HSE06 gives orthorhombic WV2Ru5 in Fmm2, orthorhombic a ΔEf of -0.16 eV per atom.
HSE06 predicts that monoclinic ordered BiTa0.5Nb0.5O4 in P2, monoclinic has a ΔEf of -2.17 eV per atom.
BEEF-vdW gives tetragonal La3CuN3 in P4/mmm, tetragonal a ΔEf of -1.12 eV per atom.
PBEsol predicts that monoclinic CsRbTlInO4 in P2/m, monoclinic has a ΔEf of -1.28 eV per atom.
PET-MAD-S 1.6 (machine-learned potential) predicts that tetragonal BaZn2InSn in I-4m2, tetragonal has a ΔEf of -0.46 eV per atom.
vdW-DF3-opt1 predicts that Hf3TiN4 in Cmmm has a ΔEf of -2.00 eV per atom.
rVV10 predicts that SrCaSc2N2O2 in Pm has a ΔEf of -2.31 eV per atom.
MACE-MPA-0 (machine-learned potential) predicts that tetragonal K2TeBr4I2 in I4/m, tetragonal has a ΔEf of -1.11 eV per atom.
SevenNet-l3i5 (machine-learned potential) gives orthorhombic Ti3RuCN3 in Pmm2, orthorhombic a ΔEf of -1.03 eV per atom.
LDA gives trigonal K2AlF6 in P-3m1, trigonal a ΔEf of -3.09 eV per atom.
TM gives rhombohedral Au3InSnBi in R3, rhombohedral (remark: doubtful: it includes the strain energy of another functional's geometry) a ΔEf of -0.03 eV per atom.
RPA@PBEsol gives tetragonal MnNiCu2 in I4/mmm, tetragonal (remark: doubtful: it includes the strain energy of another functional's geometry) a ΔEf of -0.06 eV per atom.